First-principles data

Within HSE06, Te substituting for Sb (site 2 of 4) in CdGa4Sb4Se in Cm (1 in 12) (remark: doubtful) is found to have a substitution energy of 0.52 eV.
Ru$_{Fe}$ in Fe$_{4}$ZrHf in F$\bar{4}$3m (1/16 substitution) was studied in MACE-MPA-0 (machine-learned potential), where its substitution energy equals -0.10 eV.
I substituting for Te (site 1 of 4) in Ge4STe3 in Cm (1 in 12) was studied in r2SCAN, where its substitution energy equals 0.90 eV.
Within LDA, Se$_{P}$ (next to 3 Fe and 6 Ti) in FeTiP in P$\bar{6}$2m (1/9 substitution) (remark: doubtful: it includes the strain energy of another functional's geometry) is found to have a substitution energy of 1.39 eV.